Computed values

Calculations on ZnAu3 (space group #139) with r2SCAN yield a shear elastic modulus of 30 GPa and an elastic modulus (E) of 84 GPa. Calculations on InNi3Zr3Sb2 (space group #44) with LDA yield a shear elastic modulus of 79 GPa and an elastic modulus (E) of 200 GPa. With r2SCAN, we obtain for Ga4GeAs3 (space group #215) a shear elastic modulus of 24 GPa and an elastic modulus (E) of 63 GPa. Calculations on CdK2Te2 (space group #72) with r²SCAN+rVV10 yield a shear elastic modulus of 7 GPa and an elastic modulus (E) of 19 GPa. Calculations on MnCo2B (space group Pnma) with r2SCAN yield a shear elastic modulus of 128 GPa and an elastic modulus (E) of 321 GPa. Calculations on Ca7BaN4 (space group #11) with r²SCAN+rVV10 yield a shear elastic modulus of 23 GPa and an elastic modulus (E) of 58 GPa. With r2SCAN, we obtain for Zn11Sr (space group #141) a shear elastic modulus of 58 GPa and an elastic modulus (E) of 141 GPa. Calculations on BiRhHo (space group #189) with r2SCAN yield a shear elastic modulus of 44 GPa and an elastic modulus (E) of 117 GPa. With r²SCAN+rVV10, we obtain for Ac4PoTe5 (space group #14) a shear elastic modulus of 24 GPa and an elastic modulus (E) of 61 GPa. Calculations on Ca2Y2HfSi3O13 (space group P-1) with r²SCAN+rVV10 yield a shear elastic modulus of 57 GPa and an elastic modulus (E) of 147 GPa. Calculations on Sn8In3Rh9Rb3 (space group #187) with r²SCAN+rVV10 yield a shear elastic modulus of 16 GPa and an elastic modulus (E) of 40 GPa. With r²SCAN+rVV10, we obtain for NiPtP4 (space group P21/c) a shear elastic modulus of 128 GPa and an elastic modulus (E) of 308 GPa. Calculations on HfLu2S5 (space group #63) with r2SCAN yield a shear elastic modulus of 27 GPa and an elastic modulus (E) of 72 GPa. Calculations on Cd3Na14Sb4O20 (space group #1) with r2SCAN yield a shear elastic modulus of 42 GPa and an elastic modulus (E) of 108 GPa. With r²SCAN+rVV10, we obtain for In2Na2Cs8OS7 (space group #1) a shear elastic modulus of 6 GPa and an elastic modulus (E) of 18 GPa. With r2SCAN, we obtain for Sn7Ti3ScSbO16 (space group #1) a shear elastic modulus of 19 GPa and an elastic modulus (E) of 51 GPa. Calculations on Mg6Zn11As2Te14 (space group Fmm2) with r2SCAN yield a shear elastic modulus of 19 GPa and an elastic modulus (E) of 50 GPa. With r²SCAN+rVV10, we obtain for CsAg3Se2 (space group C2/m) a shear elastic modulus of 14 GPa and an elastic modulus (E) of 38 GPa. Calculations on MoHoO4Cl (space group #12) with r2SCAN yield a shear elastic modulus of 23 GPa and an elastic modulus (E) of 62 GPa. With r2SCAN, we obtain for Y2Se3 (space group Fddd) a shear elastic modulus of 28 GPa and an elastic modulus (E) of 70 GPa. Calculations on AlKTe2 (space group #140) with r²SCAN+rVV10 yield a shear elastic modulus of 16 GPa and an elastic modulus (E) of 39.2 GPa. With r2SCAN, we obtain for MoO2 (space group #87) a shear elastic modulus of 59 GPa and an elastic modulus (E) of 157 GPa. With r2SCAN, we obtain for GaFe9 (space group #83) a shear elastic modulus of 65 GPa and an elastic modulus (E) of 172 GPa. Calculations on Ti3ZrO8 (space group #13) with r2SCAN yield a shear elastic modulus of 85 GPa and an elastic modulus (E) of 223 GPa.